LDA gives Si-site Zn (Zn_{Si}) in MgNi₂Si₂ in I4/mmm, tetragonal (site fraction 1/10) (remark: doubtful: it includes the strain energy of another functional's geometry) an energy of substitution of 0.87 eV.
HSE06 gives the (001) surface of Au6CuAl2 in Fmmm (12.4 Å film) (remark: doubtful: it includes the strain energy of another functional's geometry) a surface energy of 1.03 J/m2.
PBEsol predicts that Zr₂PdAl₂ in P4/mbm, tetragonal has a calculated energy band gap of 0.00 eV.
LDA gives As-site P (P_{As}) (site 1 of 3) in In₃Ga₂AlAs₆ in P1, triclinic (site fraction 1/18) a calculated ε(lowest unoccupied) − ε(highest occupied) of 0.000 eV.
PET-MAD-S 1.6 (machine-learned potential) predicts that a (100)-oriented SrIn₂I₄ surface in C2/m, monoclinic (film thickness 18.2 Å) has a surface energy of 0.05 J/m2.
r²SCAN gives the (11-20) surface of CaAuAs in P-6m2 (10.8 Å film) a surface energy of 0.84 J/m2.
r2SCAN+SOC gives a (001)-oriented TaAuAl surface in P4/nmm, tetragonal (film thickness 8.7 Å) a surface energy of 1.14 J/m2.
r²SCAN gives Ba2BiNbO6 in C2/c a unit cell dimension a of 8.525 Å, a length of lattice vector b of 8.673 Å and a unit cell dimension c of 8.525 Å.
PBEsol gives neutral antisite In on the P sublattice (In_{P}) (next to 1 P) in InGaP₂ in R3̄m, rhombohedral (32-atom simulation cell) a calculated ε(lowest unoccupied) − ε(highest occupied) of 0.000 eV.
optB88-vdW gives Pt-site Au (Au_{Pt}) in RhPtSi in F4̄3m, cubic (site fraction 1/8) a density of states N(E) averaged over approximately EF ± 0.4 eV of 0.313 states/eV per atom.
optB88-vdW predicts that a (101̄1)-oriented BaCa₂P₂ surface in P3̄m1, trigonal (film thickness 3.6 Å) has a VBM depth below vacuum of 3.23 eV.
PBEsol gives a (001)-oriented Ag₈In surface in I4/mmm, tetragonal (film thickness 6.2 Å) a WF of 4.40 eV.
HSE06 gives Hf₆NiTe₂ in P31m, trigonal a density of states N(E) averaged over approximately EF ± 0.4 eV of 0.466 states/eV per atom.
PBEsol+U predicts that W-site Fe (Fe_{W}) in WSi₂O₆ in C2/c, monoclinic (site fraction 1/4) has a net spin magnetization integrated over the cell of 4 Bohr magnetons and a largest on-site spin moment of 4.045 Bohr magnetons.
LDA predicts that NbMoSe4 in Pmma (remark: doubtful: it includes the strain energy of another functional's geometry) has a formation enthalpy of -0.79 eV atom⁻¹.
r2SCAN+rVV10 predicts that F-site O (O_{F}) in rutile NiF₂ in P4₂/mnm, tetragonal (site fraction 1/16) (remark: doubtful: the run may have ended in a false, metastable or unconverged electronic or spin state) has an energy of substitution of 2.69 eV.